Formula  Case  Method  Remark  ⁷¹Ga quadrupolar coupling constant C_Q [MHz]  EFG asymmetry parameter η
amorphous InGaZnO4 (cooled at 3 K/ps)  Ga atom (bonded to 4 O; 3.54 Å from the defect) at an O vacancy (charge 0; the missing O was bonded to 3 In and 1 Zn; nearest metals Zn at 1.7 Å, In at 1.8 Å, In at 2.6 Å, In at 3.1 Å and In at 3.3 Å)  DFT (r2SCAN)  such values missed their lab check; a learned potential made the glass; the sign means little, as η is near 1  -10.9  0.92